First-principles data

non-crystalline InGaZnO4 formed by cooling at 270 kelvin per picosecond, Ga atom (neighbours O at 1.83, 1.85, 1.86 and 1.89 Å; nearest metal In at 3.00 Å; 3.92 Å from the defect) at an O vacancy holding one H (charge 0; as H on metal; the missing O was bonded to 2 In, 1 Ga and 1 Zn; nearest metals Ga at 1.8 Å, Zn at 2.0 Å, In at 2.3 Å, In at 3.6 Å and In at 3.7 Å) by r2SCAN meta-GGA (remark: a learned potential made the glass; this form is never the stable one in HSE06) => site-projected s spin magnetisation (PAW sphere) 0.004 electrons, p-projected spin density integrated over the atomic PAW sphere 0.002 electrons, l = 2 spin population in the atom's PAW augmentation sphere 0.002 electrons
amorphous phase of In-Ga-Zn-O with 1:3:2 cation stoichiometry, O atom (neighbours Ga at 1.86 Å (which has 3 O), In at 2.08 Å (4 O), In at 2.15 Å (5 O); 2.6 Å from the defect) at an O vacancy holding one H (charge 0; as H on metal; the missing O was bonded to 1 In and 2 Ga; nearest metals Ga at 1.7 Å, In at 2.2 Å, Ga at 2.8 Å, Ga at 2.8 Å and Ga at 3.3 Å) by LAK on r2SCAN geometries (remark: a learned potential made the glass; this form is never the stable one in HSE06) => site-projected s spin magnetisation (PAW sphere) 0.006 electrons, p-projected spin density integrated over the atomic PAW sphere 0.069 electrons
non-crystalline Ga-Zn oxide of metal composition Ga:Zn = 1:2, H atom (neighbours Ga at 1.65 Å (which has 3 O), Zn at 1.94 Å (3 O); nearest O at 2.70 and 2.75 Å) at an O vacancy holding one H (charge 0; as H on metal; the missing O was bonded to 1 Ga and 3 Zn; nearest metals Zn at 1.7 Å, Zn at 2.0 Å, Zn at 2.1 Å, Ga at 2.2 Å and Zn at 3.3 Å) by HSE06 on r2SCAN geometries (remark: a learned potential made the glass; this form is never the stable one in HSE06) => site-projected s spin magnetisation (PAW sphere) 0.021 electrons
amorphous In-Ga-Zn oxide (In:Ga:Zn = 2:3:1), Zn atom (neighbours O at 1.94, 1.96 and 2.02 Å; H at 1.69 Å; nearest metal Ga at 3.08 Å; 1.69 Å from the defect) at an O vacancy holding one H (charge 0; as H on metal; the missing O was bonded to 1 In, 1 Ga and 1 Zn; nearest metals Ga at 1.9 Å, Zn at 2.0 Å, In at 2.1 Å, In at 3.2 Å and In at 3.2 Å) by HSE06 on r2SCAN geometries (remark: a learned potential made the glass; it may ionize in a larger cell; this form is never the stable one in HSE06) => site-projected s spin magnetisation (PAW sphere) 0.010 electrons, p-projected spin density integrated over the atomic PAW sphere 0.009 electrons, l = 2 spin population in the atom's PAW augmentation sphere 0.003 electrons